Computed values

## WAlO4 in C2/m, +4.5% shear strain between [100] and [010]
PBEsol results
energy relative to the unstrained structure: 9.102 meV per atom
shear stress σ<sub>s</sub>: 6.527 GPa